First-principles data

r²SCAN+rVV10 with HSE06 band edges predicts that P-3m1 ZrTe2(0001) on Ia-3 Lu2O3(110) (remark: this method failed a lab check: a barrier's change between two metals on one substrate) has an electron Schottky barrier of 4.32 eV and a hole Schottky barrier of 1.39 eV.
r²SCAN+rVV10 predicts that cubic LaAlO₃(110) grown on ZnTe(110) has an ideal work of separation of 0.431 J/m2, a minimum distance across the interface d_min of 1.95 Å and an interface dipole potential step ΔV of -0.600 eV.
r²SCAN+rVV10 gives C2/m Ni3Sn4(20-1) on P-3m1 AgScSe2(0001) (remark: this method failed a lab check: work of separation) an ideal work of separation of 1.49 J/m2.
r²SCAN+rVV10 predicts that F-43m ZnS(110) on F-43m InAs(110) has an ideal work of separation of 0.353 J/m2, a minimum distance across the interface d_min of 2.33 Å and an interface dipole potential step ΔV of 0.223 eV.